At the TM level, Zr$_2$HfS$_2$TeSe$_3$ [Cm] (remark: doubtful: it includes the strain energy of another functional's geometry) shows an enthalpy of mixing ΔH$_{mix}$ from the Cm end members HfZr$_2$S$_2$Se$_4$ and HfZr$_2$S$_2$Te$_4$ of 4.318 meV atom⁻¹.